Simulation summary

Calculations on Hg7S2Te5 [Cm] with r2SCAN yield a S–neighbour distance averaged over the 4 closest atoms of 2.622 angstrom. Calculations on an ordered SrHf0.5Ti0.5O3(100) slab [I4/m] (8.5 Å film) with PBE yield an ionisation energy of 6.0 eV. With rev-vdW-DF2, we obtain for Mo2WHfSeTe7 [Pm] a mean atomic volume of 26 A^3/atom. With RPBE, we obtain for a zinc-blende AlAs(110) slab [F-43m] (16.2 Å film) (remark: doubtful: it includes the strain energy of another functional's geometry) an E_surf of 0.7 J m⁻². With PBEsol, we obtain for Al2GaYO6 [R32] a conduction-band effective mass of 0.36 m0. With revPBE, we obtain for a (10-10) film of RuAl2 (about 15 Å thick ({211} on the underlying cubic axes)) (remark: doubtful) a density of electronic states g(E) within roughly 0.2 eV on either side of the Fermi level of 0.578 states/eV per atom. Calculations on a sheet of Ge2SSe [P21/m] (2 layers) with vdW-DF-cx yield a cleavage energy of 0.6 J m⁻². With PBE, we obtain for a Hf4C3N(11-20) slab [R-3m] (6.5 Å film) a computed bandgap of 0.0 eV.